DFT results

MnCuBr6 (space group P-1, triclinic) was studied in DFT-HSE06, where its theoretical Eg equals 0.25 eV.
Within DFT-HSE06, RbS2 (space group I-42d, tetragonal) is found to have a theoretical Eg of 3.01 eV.
Within DFT-HSE06, TcSr2LiN4 (space group P2_1/m, monoclinic) is found to have a theoretical Eg of 2.33 eV.
Within DFT-HSE06, NaCa2TcH6 (space group Fm-3m) is found to have a theoretical Eg of 3.05 eV.